At the r²SCAN level, AlSc<sub>5</sub>N<sub>6</sub> [Cmmm] shows an atomic volume of 11.0 Å³/atom.
At the PET-OMat-S (machine-learned potential) level, Al<sub>5</sub>P<sub>3</sub>As<sub>2</sub> [Cm] (remark: without LO-TO splitting) shows an ω<sub>max</sub>(Γ) of 422 cm-1.
According to r²SCAN+D4, CuRb<sub>4</sub>Si<sub>2</sub>O<sub>7</sub> [P-1] has a maximum spin magnetic moment on a single atom of 0.618 μB.
At the HSE level, the (101) face of TaTi [P4/mmm] (10.3 Å thick film) shows a density of states within about 0.2 eV of the Fermi energy of 1.029 states/eV per atom.
According to PET-OMAD-S (machine-learned potential), Sn<sub>3</sub>ZnAu<sub>3</sub> [R-3] has an elastic stiffness c44 of 11.42 GPa, a VRH Poisson's ratio of 0.416, a longitudinal sound speed in the polycrystalline material of 2.531 km/s, a transverse wave speed c<sub>T</sub> in a polycrystalline solid of 0.962 km/s and a Debye characteristic temperature from elastic data of 115.8 K.
According to HISS, SnZr<sub>2</sub> [P6<sub>3</sub>/mmc] (remark: doubtful) has a density of states within about 0.2 eV of the Fermi energy of 0.212 states/eV per atom.
At the r²SCAN level, a Ti-on-Zr substitution in Pd<sub>3</sub>ZrGe<sub>2</sub> [Pmc2<sub>1</sub>] (substitution level 1/4) shows a length of lattice vector a of 3.681 Å, a unit cell dimension b of 7.870 Å, a cell parameter along the c axis of 6.729 Å, an average distance from the dopant site to its 13 nearest neighbors of 2.944 Å and a per-atom volume change ΔV/V<sub>0</sub> of -1.399 %.
At the HSE level, a Fe-on-Al substitution (site 3 of 5) in Al<sub>5</sub>InN<sub>4</sub>P<sub>2</sub> [Cm] (substitution level 1/15) (remark: doubtful: it includes the strain energy of another functional's geometry) shows a ΔE<sub>sub</sub> of 1.35 eV.